First-principles data

r2SCAN meta-GGA run on hexagonal Lu5Si3B (P63/mcm) finished: formation enthalpy = -0.62 eV/atom
r2SCAN+U run on orthorhombic CsFe2AuO5 (Cmme) finished: formation enthalpy = -1.22 eV/atom
r2SCAN+U run on tetragonal Tl2Mn2OF5 (I4mm) finished: formation enthalpy = -2.35 eV/atom
HSE06+D3 run on HfTiS6 (Pm) finished: formation enthalpy = -1.26 eV/atom
r2SCAN meta-GGA run on hexagonal Ti2Al3C4 (P63/mmc) finished: formation enthalpy = -0.52 eV/atom
HSE06 hybrid DFT run on trigonal CsSb(PO4)2 (P-3) finished: formation enthalpy = -2.09 eV/atom
r2SCAN meta-GGA run on orthorhombic CrNiB (Pnma) finished: formation enthalpy = -0.30 eV/atom
r2SCAN+rVV10 run on tetragonal Mn5Fe2S8 (P-42m) finished: formation enthalpy = -0.88 eV/atom
r2SCAN meta-GGA run on rhombohedral Li3Mn5N8 (R-3m) finished: formation enthalpy = -0.53 eV/atom
r2SCAN meta-GGA run on tetragonal Y2BiO2 (I4/mmm) finished: formation enthalpy = -2.94 eV/atom
r2SCAN meta-GGA run on cubic NaCdF3 (Im-3) finished: formation enthalpy = -2.61 eV/atom
r2SCAN+rVV10 run on NbON (P4/nmm) finished: formation enthalpy = -1.82 eV/atom
r2SCAN meta-GGA run on YbMnGe (Pnma) finished: formation enthalpy = -0.63 eV/atom
r2SCAN meta-GGA run on monoclinic Sc3MgFe2Si4 (Cm) finished: formation enthalpy = -0.59 eV/atom
r2SCAN meta-GGA run on monoclinic Be4SiN4 (Cm) finished: formation enthalpy = -1.26 eV/atom
DFT (PBE) run on Ba2ZnP2 (Ibam) finished: formation enthalpy = -0.94 eV/atom
r2SCAN meta-GGA run on monoclinic Fe3NiAs4 (Pm) finished: formation enthalpy = -0.13 eV/atom
DFT (PBE) run on cubic BiIrTe (P213) finished: formation enthalpy = -0.21 eV/atom
r2SCAN+rVV10 run on tetragonal PbPtBr6 (I-4) finished: formation enthalpy = -0.57 eV/atom
r2SCAN meta-GGA run on Mn2Co6C (Pm-3m) finished: formation enthalpy = 0.07 eV/atom
r2SCAN meta-GGA run on NaLiThTeO6 (P21) finished: formation enthalpy = -2.35 eV/atom
r2SCAN meta-GGA run on ThCoP (P63/mmc) finished: formation enthalpy = -1.11 eV/atom
rev-vdW-DF2 run on cubic WOsSi (F-43m) finished: formation enthalpy = -0.09 eV/atom
DFT (PBE) run on tetragonal Ta5OsB4 (P4/m) finished: formation enthalpy = -0.65 eV/atom